DFT results

* monoclinic HfO2(001) (aminated, bridging NH2: 3.8 nm⁻², bridging OH: 3.8 nm⁻²), reaction O-H* + SiMe3(NMe2) → O-SiMe3* + HNMe2 (SiMe3(NMe2) = (dimethylamino)trimethylsilane), simulation cell cross-section 1.06 nm²: rev-vdW-DF2//r2SCAN+rVV10 (remark: not checked against measurements; the slab has a lower form) ΔE_r for forming the adsorbed products from the non-interacting reactants 0.02 eV, reaction energy between isolated reactants and isolated products 0.31 eV, reaction energy for desorption of the gaseous product 0.29 eV